Calculated properties

bare Ru(0001) versus amorphous Si₃N₄ with 4.3 NH₂ and 4.3 NH per nm², initial uptake of bis(ethylcyclopentadienyl)ruthenium after the inhibitor butanoic acid (100 Pa; a full layer wherever it stays), p_precursor = 10 Pa | transition-state theory on r²SCAN+rVV10 (no better than guessing on published processes) (remark: this method missed its lab check on sticking probabilities; first steps on ideal surfaces, not a film's selectivity; one patch of a glass that a learned potential made; the slab has a lower form; this approach missed its lab check on selectivity; uptake on Ru(0001) is rough; uptake on Si3N4 may be too low) | decadic logarithm of the uptake rate ratio r(Ru(0001))/r(Si₃N₄) at 150 °C 22.2 | decadic logarithm of the uptake rate ratio r(Ru(0001))/r(Si₃N₄) at 250 °C 17.9